Calculated properties

crystal	symmetry	theory	remark	formation energy [eV per atom]
Sr₃Ca₃As₄Bi₂	P-62m, hexagonal	SCAN	doubtful: it includes the strain energy of another functional's geometry	-1.11
PdCuAsSeS	Cmc2₁, orthorhombic	BEEF-vdW	-	-0.26
ZrTi₃V₈N₄	I4mm, tetragonal	PBEsol	-	-0.97
OsAl₂B₂	P4/mbm, tetragonal	PBEsol	-	-0.25
Mg2SnZnSe4	C2/m	WC	-	-0.86
Mg₂NiCu₃	R-3m, rhombohedral	PBEsol	-	-0.16
ordered LaIn₀.₅Ga₀.₅	P4/mmm, tetragonal	PBEsol	-	-0.54
TiRuNi₃Co₃	Amm2, orthorhombic	PBEsol	-	0.01
CsMg₂Pb₂As₃	Pmmm, orthorhombic	PBEsol	-	-0.27
CsKZn₂Sb₂	P-3m1, trigonal	PBEsol+D3	-	-0.36
Fe2Pt3Ni7	C2/m	r²SCAN+rVV10	-	-0.18
CaY₂ZrO₆	R3, rhombohedral	RPA@r²SCAN	-	-3.70
Nb6ON5	I4/mmm	r²SCAN	-	-1.05
Au2AgCu2In	P-6m2	SevenNet-l3i5 (machine-learned potential)	-	-0.01
Y₃Ga₃Zn₂N₂	R-3m, rhombohedral	r²SCAN	-	-0.47
Ir₈Li₃MgGe₄	I4/mmm, tetragonal	LDA	doubtful: it includes the strain energy of another functional's geometry	-0.27
Ag2ZnGeSe3Te	Ama2	PBEsol	-	-0.18
IrAgNi2Al4	I4mm	r²SCAN-L	-	-0.50
chromium disulfide	Fmm2, orthorhombic	r²SCAN+D3(BJ)	-	-0.71
AuNiSn	P-62m	r²SCAN	-	0.09
Zr₂Ir₂Cu	C2/c, monoclinic	SOGGA11	doubtful: it includes the strain energy of another functional's geometry	-0.67
BaSrMg₅Hg₅	Pmmm, orthorhombic	BEEF-vdW	doubtful: it includes the strain energy of another functional's geometry	-0.19
CaFeIrGe₂	C2, monoclinic	PBEsol	doubtful: it relaxed to a cell whose proportions differ from the given one's by over 8%	-0.52
WRhNi₂	P4/mmm, tetragonal	PBEsol	-	-0.05
Ca₃HfMn₂O₉	P-3m1, trigonal	HSE06	-	-2.67
Ti3Cr3CN5	P3m1	HSE06	doubtful: it includes the strain energy of another functional's geometry	-1.15
Mn2Fe3Ni5	P4/mmm	PBEsol	-	-0.01
FeIr₂Ge	Fm-3m, cubic	LDA	doubtful: it includes the strain energy of another functional's geometry	0.07
Ti₃Co₄Rh	R-3m, rhombohedral	rMS-RPBEl	-	-0.38
CaMgAu₂Si₂	P-3m1, trigonal	r²SCAN+rVV10	doubtful: it includes the strain energy of another functional's geometry	-0.51
TmBi₂O₄Cl	P4/mmm, tetragonal	r²SCAN	-	-2.17
Ta₁₀Si₆C	P-31m, trigonal	PET-OMat-S (machine-learned potential)	-	-0.61